Computed values

Crystal & Symmetry & Case & Functional & N(E) within ~0.2 eV of E$_F$ [states/eV per atom] & Strain energy per atom [meV per atom] & Mean in-plane stress σ$_∥$ (positive = tensile) [GPa] \\
\hline
SnSi$_3$C$_2$Ge$_2$ & Cm, no. 8 & +0.5% (010) biaxial strain & PBE & 0.256 & 0.371 & 0.843 \\